First-principles data

PtZrSe$_{4}$, sheet | PBE0@PBE | ionisation energy: 6.27 eV
boron antimonide, substitutional aluminum on the boron site in a sheet, 1/16 substitution | PBE | ionisation energy: 4.76 eV
Ge$_{2}$BiSb$_{3}$Te$_{8}$ (Pm), sheet, 1 ML | r2SCAN (remark: doubtful) | ionisation energy: 5.31 eV
Bi$_{2}$Sb$_{2}$SeTe$_{5}$ (Pm), sheet, 1 ML | HSE06@PBE (remark: doubtful) | ionisation energy: 5.43 eV
2H-PbI2 (P-3m1), sheet, 2 layers | r2SCAN+rVV10 | ionisation energy: 6.60 eV
WTiO$_{5}$ (Pmn2$_{1}$), (100) surface plane, 9.4 Å thick film | PBE | ionisation energy: 6.21 eV
SiGe (Amm2), (010) surface plane, slab thickness 5.9 Å, H-passivated | PBE | ionisation energy: 4.68 eV
Cd$_{4}$LaNaP$_{4}$ (P2/m), (100) surface plane, 7.0 Å thick film | LDA | ionisation energy: 4.58 eV
tantalum(V) oxide (Pmmn), (010) surface plane, 19.7 Å thick film | PBE | ionisation energy: 5.59 eV
palladium thiophosphate (P$\bar{3}$m1), sheet, 2L | PBE0@PBE | ionisation energy: 7.72 eV
Al$_{2}$GaInN$_{4}$ (P3m1), (11$\bar{2}$0) surface plane, 8.1 Å thick film | HSE06@PBE | ionisation energy: 6.20 eV
GaInAsSb (R3m), (11$\bar{2}$0) surface plane, 8.8 Å thick film | LDA | ionisation energy: 4.84 eV
Sr2HfTiO6 (I4/m), (100) surface, 8.4 Å film | PBEsol | ionisation energy: 6.16 eV
ZrHfSeS$_{3}$, sheet | HSE06@PBE | ionisation energy: 6.54 eV
SnGeSi (Cm), (010) surface, 4.2 Å film, hydrogen-capped | PBEsol | ionisation energy: 4.93 eV
BiSbTe$_{3}$ (R3m), sheet, 2L | PBEsol+D3(BJ) (remark: doubtful) | ionisation energy: 4.92 eV
MgO, (001) film, about 8 Å thick, with Ni for the outermost Mg | r2SCAN | ionisation energy: 4.34 eV
barium zinc oxysulfide (Cmcm), (100) surface plane, 5.9 Å thick film | PBEsol | ionisation energy: 4.63 eV
rhombohedral aluminium carbide, (11$\bar{2}$0) surface plane, 8.3 Å thick film | PBEsol | ionisation energy: 4.82 eV
AgCu3O2 (R-3m), (0001) surface, 6.1 Å film | PBE | ionisation energy: 5.45 eV
InAlPAs (R3m), (11-20) surface, 6.2 Å film | PBE | ionisation energy: 5.27 eV
hafnium titanate (P$\bar{4}$2$_{1}$m), (001) surface plane, 18.5 Å thick film | revPBE | ionisation energy: 4.85 eV
Zn2SeTe (P3m1), (11-20) surface, 8.3 Å film | PBEsol+U | ionisation energy: 5.66 eV
InCdScO$_{4}$ (R3m), (11$\bar{2}$0) surface plane, 3.5 Å thick film | LDA | ionisation energy: 6.38 eV
monoclinic arsenic(III) selenide, sheet, 2L | r2SCAN+D3(BJ) | ionisation energy: 5.61 eV
trirutile-type magnesium ditantalate, (100) surface plane, 9.5 Å thick film | PBEsol | ionisation energy: 8.12 eV
α-PbO2-type germanium oxide, (001) surface plane, 7.2 Å thick film | PBEsol | ionisation energy: 7.48 eV
Si3H, sheet, with Cl for the outermost H | PBEsol | ionisation energy: 5.67 eV
scheelite lanthanum orthoniobate, (001) surface plane, 8.8 Å thick film | r2SCAN | ionisation energy: 7.19 eV
BiYO3 (P3m1), (11-20) surface, 7.5 Å film | HSE06@PBE | ionisation energy: 5.25 eV
In$_{5}$P$_{3}$As$_{2}$ (R3m), (11$\bar{2}$0) surface plane, 8.4 Å thick film | rev-vdW-DF2 | ionisation energy: 5.24 eV
Ca$_{2}$NI (R$\bar{3}$m), (11$\bar{2}$0) surface plane, 3.8 Å thick film | PBEsol | ionisation energy: 3.40 eV